According to r2SCAN+rVV10, the perovskite modification of SrSnO3 (orthorhombic Pnma film, (110) epitaxy, isotropic in-plane strain -2%, pseudocubic axes b ≥ a) (remark: not checked against measurements) has a lattice constant a of 4.031 Å, a lattice constant b of 4.031 Å, a lattice constant c of 3.957 Å, a volume per formula unit of 64.26 Å³, a mean bond angle at the anions that join octahedra of 157.1 degrees and a largest deviation of a cell angle from 90° of 2.1 degrees. According to harmonic transition-state theory on optB88-vdW//rev-vdW-DF2, the reaction Ru(C6H6)* + O* → Ru(cyclo[CCHCHCHCHCH])* + OH* on Ru(10-11) (remark: the same calculation in rev-vdW-DF2 missed its lab check on barriers) has a log10 of the forward rate constant in s⁻¹ (200 °C, per site at unit coverages) of -2.1, a log10 of the forward rate constant in s⁻¹ (300 °C, per site at unit coverages) of 0.7, a log10 of the forward rate constant in s⁻¹ (400 °C, per site at unit coverages) of 2.7 and a log10 of the backward rate constant in s⁻¹ (300 °C, per site at unit coverages) of 3.1.